Simulation summary

crystal, symmetry, case, theory, result
Hg5ZnSe5Te, P3, -, r2SCAN meta-GGA, a 7.539 Å; length of lattice vector c 7.148 Å; mass per unit volume 7.509 g/cm^3; mean NN distance 2.608 Å; minimum distance from Zn to its nearest neighbors 2.482 Å; distance from Zn to its farthest first-shell neighbor 2.484 Å
V4Mo3Ir2, No. 164, under 8 GPa, r2SCAN meta-GGA, a 4.266 Å; length of lattice vector c 7.860 Å; mass per unit volume 11.74 g/cm^3; mean NN distance 2.570 Å; mean distance between the iridium site and the 14 closest atoms 2.786 Å
SrPtSbAs, No. 6, -, GGA-PBEsol, a 4.566 Å; b-axis lattice constant 4.798 Å; length of lattice vector c 9.058 Å; mass per unit volume 8.290 g/cm^3; mean NN distance 2.751 Å
MgHg2Te3, No. 9, -, r2SCAN meta-GGA, a 8.001 Å; b-axis lattice constant 13.85 Å; length of lattice vector c 8.025 Å; mass per unit volume 6.408 g/cm^3; mean NN distance 2.812 Å; conventional unit cell angle β 109.6 deg